Calculated properties

Formula & Case & Method & Remark & Result \\
\hline
methylated a-SiO$_2$ (SiOCH model) with 2.8 Si-CH$_3$ and 1.4 OH per nm² & reaction OH* + OctSH → C8H17S* + H2O (OctSH = 1-octanethiol), 2.90 nm² slab cell, gas phase at 10 Pa & transition-state theory on ωB97M-V//r2SCAN+rVV10 & r2SCAN+rVV10 missed its lab check on sticking probabilities; one patch of a glass that a learned potential made; the slab may have a lower form & log10 of the net rate per site in s⁻¹, ignoring competing reactions (150 °C) -12.8; log10 of the net rate per site in s⁻¹, ignoring competing reactions (250 °C) -11.0; log10 of the net rate per site in s⁻¹, ignoring competing reactions (350 °C) -9.8; log10 of the net rate per site in s⁻¹, ignoring competing reactions (450 °C) -8.9 \\
bare Ru(0001) & reaction HfCl4 → HfCl3* + Cl* at a full inhibitor layer of hexafluoroacetylacetone (enol) (bound by Hhfac → C5HO2F6* + ½ H2; 2.5 per nm²), less one molecule per cell,, 1.57 nm² cell, gas at 10 Pa & transition-state theory on optB88-vdW//r2SCAN+rVV10 & not checked against measurements; the product can fall back, so it assumes a further step that takes 1 s; with estimated vibrations & log10 of the net rate per site in s⁻¹, ignoring competing reactions (150 °C) -0.4; log10 of the net rate per site in s⁻¹, ignoring competing reactions (250 °C) -0.3; log10 of the net rate per site in s⁻¹, ignoring competing reactions (350 °C) -0.1 \\
amorphous Si$_3$N$_4$ surface with 4.3 NH$_2$ nm⁻² and 4.3 NH nm⁻² & reaction N-H* + Hf(NEtMe)4 → N-Hf(NEtMe)3* + HNEtMe (Hf(NEtMe)4 = tetrakis(ethylmethylamido)hafnium) at a full inhibitor layer of acetylacetone (enol) (bound by Hacac + NH2* → C5H7O2* + NH3; 3.4 per nm²), 1.16 nm² slab cell, gas phase at 10 Pa & transition-state theory on ωB97M-V//r2SCAN+rVV10 & not checked against measurements; from a constrained structure, not a true saddle; its edge-sharing tetrahedra may be unusually reactive; one patch of a glass that a learned potential made; the final products' energy is unknown; the slab has a lower form; with estimated vibrations & log10 of the net rate per site in s⁻¹, ignoring competing reactions (150 °C) -83.8; log10 of the net rate per site in s⁻¹, ignoring competing reactions (250 °C) -68.7; log10 of the net rate per site in s⁻¹, ignoring competing reactions (350 °C) -58.5 \\
clean W(110) & reaction Hf(NMe2)4 → Hf(NMe2)3* + NMe2* (Hf(NMe2)4 = tetrakis(dimethylamido)hafnium) at a full inhibitor layer of hexamethyldisilazane (bound by SiMe3(NHSiMe3) → Si2C6H18N* + ½ H2; 2.0 per nm²), 1.48 nm² slab cell, gas phase at 10 Pa & transition-state theory on r2SCAN+rVV10 & not checked against measurements; from a constrained structure, not a true saddle; the final products' energy is unknown; the inhibitors move aside, over an unknown barrier; with estimated vibrations & log10 of the net rate per site in s⁻¹, ignoring competing reactions (150 °C) -41.6; log10 of the net rate per site in s⁻¹, ignoring competing reactions (250 °C) -35.0; log10 of the net rate per site in s⁻¹, ignoring competing reactions (350 °C) -30.5 \\